## Ag2NiCu (P4/mmm, tetragonal)
PBEsol results
mean density of states in a window of roughly ±0.2 eV centred on E_F: 0.563 states/eV per atom
average Fermi velocity: 5.196 10⁵ m/s
G_VRH: 44.97 GPa
polycrystalline Young's modulus (Hill): 122.7 GPa
elastic modulus C11: 207.7 GPa
elastic modulus C12: 103.1 GPa

## In4Ga3P3As4 (R3m), -3% uniaxial strain along [0001]
PBE0 results
mean atomic volume: 24.4 Å3/atom